{"compound": "amorphous InGaZnO4", "system": "O atom (bonded to 1 In, 1 Ga and 2 Zn; to 1 In, 1 Ga and 1 Zn without the defect; 2.54 Å from the defect) at interstitial H (charge -1; as H on metal; nearest metals Zn at 1.6 Å, Ga at 1.7 Å, Zn at 3.0 Å, Zn at 3.2 Å and Ga at 3.3 Å)", "method": "HSE06 on r2SCAN geometries", "remark": "such values missed their lab check; a learned potential made the glass; usually not the lowest form at this charge", "quadrupole coupling C_Q of ¹⁷O [MHz]": 3.64}